## (0001) hexagonal InMg$_2$Ru surface (P6$_3$/mmc), d$_{slab}$ = 4.2 Å
DFT-HSE06 results
remark: doubtful: it includes the strain energy of another functional's geometry
surface energy: 1.04 J/m2

## V3Mo2Cr4 (P-3m1), (10-10) surface, 3.6 Å film
N12 results
remark: doubtful: it includes the strain energy of another functional's geometry
surface energy: 3.32 J/m2

## (11$\bar{2}$0) rhombohedral CSi$_7$Sn$_2$ surface (R3m), d$_{slab}$ = 3.8 Å
DFT-PBEsol results
surface energy: 1.02 J/m2

## (100) tetragonal MgMnSi surface (P4/nmm), d$_{slab}$ = 5.7 Å
MACE-MPA-0 (machine-learned potential) results
surface energy: 1.28 J/m2

## (10$\bar{1}$1) rhombohedral Co$_6$Nb$_6$Ta surface (R$\bar{3}$m), d$_{slab}$ = 8.4 Å
DFT-HSE06 results
remark: doubtful: it includes the strain energy of another functional's geometry
surface energy: 3.07 J/m2

## (11$\bar{2}$0) rhombohedral ordered Hg$_{0.4}$Zn$_{0.6}$Se$_{0.2}$Te$_{0.8}$ surface (R3m), d$_{slab}$ = 8.7 Å
DFT-HSE06 results
surface energy: 0.19 J/m2

## (100) monoclinic HfMg$_2$O$_4$ surface (C2/m), d$_{slab}$ = 15.8 Å
rev-vdW-DF2 results
remark: doubtful: it includes the strain energy of another functional's geometry
surface energy: 0.86 J/m2

## (001) tetragonal Cu$_8$Pt surface (I4/mmm), d$_{slab}$ = 3.6 Å
DFT-r2SCAN results
surface energy: 1.77 J/m2

## (11$\bar{2}$0) trigonal Nb$_3$Sn$_2$V$_4$ surface (P$\bar{3}$m1), d$_{slab}$ = 6.7 Å
DFT-HSE06 results
remark: doubtful: it includes the strain energy of another functional's geometry
surface energy: 2.11 J/m2

## (001) orthorhombic Sn$_2$YZn$_2$ surface (Cmcm), d$_{slab}$ = 8.6 Å
optPBE-vdW results
remark: doubtful: it includes the strain energy of another functional's geometry
surface energy: 0.84 J/m2

## hcp Ba (P63/mmc), (0001) surface, 3.6 Å film
MACE-MPA-0 (machine-learned potential) results
surface energy: 0.29 J/m2

## (100) tetragonal Cl$_2$CuFRb surface (I4/mcm), d$_{slab}$ = 7.3 Å
DFT-HSE06 results
remark: doubtful: it includes the strain energy of another functional's geometry
surface energy: 0.16 J/m2

## BaSrGe2 (Pmc21), (010) surface, 18.8 Å film
PET-MAD-S 1.6 (machine-learned potential) results
surface energy: 0.72 J/m2

## Pd8AuSn6 (R-3), (10-11) surface, 12.4 Å film
BEEF-vdW results
remark: doubtful: it includes the strain energy of another functional's geometry
surface energy: 0.89 J/m2

## (110) tetragonal CN$_2$Nb$_2$Ti surface (I4/mmm), d$_{slab}$ = 6.5 Å
MACE-MPA-0 (machine-learned potential) results
surface energy: 1.41 J/m2

## (100) tetragonal Ga$_2$Ti$_5$Zn surface (I4/mmm), d$_{slab}$ = 9.9 Å
DFT-r2SCAN results
surface energy: 1.81 J/m2